First-principles data

Crystal, Space group, Case, Method, Remark, Result
H2Si2C2O, P-3m1, -, DFT (r2SCAN), -, shear modulus G 43 GPa; modulus of elasticity 103 GPa
La2PtAuBi2, P-3m1, (01-14) surface, DFT (r2SCAN), "on (01−14), next to La and Pt", kinetic barrier to dissociation of surface-bound H2 with the r2SCAN meta-GGA 0.00 eV; r2SCAN transition-state energy for H2 dissociation -0.12 eV
LiCa7Mg16F48, P1, -, DFT (r2SCAN), -, cell volume per atom 12.9 Å³/atom
Ruddlesden-Popper Sr3Fe2O6, I4/mmm, transition: Néel, "r2SCAN+U fit to orders, Monte Carlo", -, Néel temperature from energy mapping 352 K